{"formula": "NiSi2", "case": "close-packed step with a triangular microfacet (type B) between (111) terraces, fluorite structure, unreconstructed, terrace ending in a whole Si-Ni-Si layer, one layer high, from the vicinal (553) surface with terraces 14.3 Å wide, third lowest-energy edge termination in PBEsol at midway chemical potentials, whose least coordinated atom is Si with 4 neighbours, with 1 more Si atom per period than the crystal and its terraces would have", "xc": "RPBE on rescaled PBEsol geometries", "remark": "the same calculation in r2SCAN+rVV10 missed its lab check", "E_step per period (μ halfway between the pure-element limits) [meV]": 859, "step formation energy β per unit length (chemical potentials halfway between the elemental limits) [meV/Å]": 221.7, "step formation energy per period in the Ni-rich limit (μ_Ni of pure Ni) [meV]": 1093, "step formation energy per period in the Si-rich limit (μ_Si of pure Si) [meV]": 624}
{"formula": "WSi2", "case": "step running along the [1-10] direction on the (110) facet, C11b structure, unreconstructed, one layer high, from the vicinal (3 3 -2) surface with terraces 11.7 Å wide, second lowest-energy edge termination in PBEsol at midway chemical potentials, whose least coordinated atom is Si with 5 neighbours, stoichiometric", "xc": "r2SCAN+rVV10 on rescaled PBEsol geometries", "remark": "this method missed its lab check; the unreconstructed terrace may be unstable against steps", "step energy per repeat unit along the edge [meV]": 534, "step energy per unit length [meV/Å]": 117.7}
{"formula": "Al", "sg": "Fm-3m, cubic", "case": "open [11-2] step on the (111) surface, one atomic layer in height, derived from (132) without reconstruction, steps separated by terraces of width 5.7 Å", "xc": "LDA on rescaled PBEsol geometries", "remark": "the same calculation in r2SCAN+rVV10 missed its lab check", "step energy per repeat unit along the edge [meV]": 465, "step energy per unit length [meV/Å]": 95.2}
{"formula": "NiAl", "sg": "Pm-3m, cubic", "case": "step running along the [1-10] direction on the (110) facet, one-layer step without reconstruction, taken from a (3 3 -1) vicinal with 8.6 Å terraces, most stable PBEsol edge at the centre of the chemical potential window, lowest coordination at Al (CN 7), 0.5 more Al per period along the step than bulk and terraces account for", "xc": "GGA-PBEsol", "remark": "the same calculation in r2SCAN+rVV10 missed its lab check", "E_step per period (μ halfway between the pure-element limits) [meV]": 481, "step formation energy β per unit length (chemical potentials halfway between the elemental limits) [meV/Å]": 118.8, "step formation energy per period in the Ni-rich limit (μ_Ni of pure Ni) [meV]": 821, "step formation energy per period in the Al-rich limit (μ_Al of pure Al) [meV]": 141}